Compound	Symmetry	Case	Functional	Remark	Energy of formation [eV]
WGe2	I4/mmm	neutral H interstitial, 48-atom cell, W-rich	DFT (PBEsol)	-	1.0
MgCd₃HgTe₅	No. 44	neutral missing cadmium atom (site 2 of 3), relative to the pure elements, supercell of 30 atoms	PET-OMat-S (machine-learned potential)	-	2.5
Hf₄CN₃	No. 221	neutral hydrogen at an interstitial site, relative to the pure elements, supercell of 32 atoms	DFT (r2SCAN)	-	1.7
ordered In₀.₅Ga₀.₅Se	No. 160	neutral hydrogen at an interstitial site, relative to the pure elements, supercell of 28 atoms	PBE+D3(BJ)	-	1.4
3C-SiC	No. 216	neutral lithium at an interstitial site, Si-rich limit, 54-atom supercell	PBE+D3(BJ)	doubtful: it includes the strain energy of another functional's geometry	1.7
Ti₂NbAlC₂	No. 156	neutral missing niobium atom (3-fold site), relative to the pure elements, supercell of 48 atoms	DFT (PBE)	-	4.8
ordered Ge₀.₁₂₅Si₀.₈₇₅	No. 156	neutral missing silicon atom (site 3 of 7), Ge-rich limit, 32-atom supercell	DFT-LDA	doubtful: it includes the strain energy of another functional's geometry	2.7
beta-Si₃N₄	No. 176	neutral missing nitrogen atom (site 2 of 2), Si-rich limit, 28-atom supercell	MACE-MPA-0 (machine-learned potential)	-	2.5